With r²SCAN, we obtain for the point defect Ir<sub>In</sub> in rhombohedral ZnInGaO<sub>4</sub> (No. 160) (ordered model, charge q = 0) an Ir-O bond length (6 nearest O atoms) of 2.10 Å and a k<sub>stretch</sub>(Ir–O) for the 6 nearest O atoms of 7.6 eV/Å².